DFT results

[HISS] monoclinic HfO2 in P2_1/c, #14, P_Hf, M_tot = 0 μ_B at q = +1, M_tot = 1 μ_B at q = 0, metastable state at q = +1 (remark: one charge is never the lowest (negative U)): mass-weighted displacement ΔQ between the charge states (+1/0) = 6.72 amu^½ Å, largest displacement of an atom between the charge states (+1/0) = 0.84 Å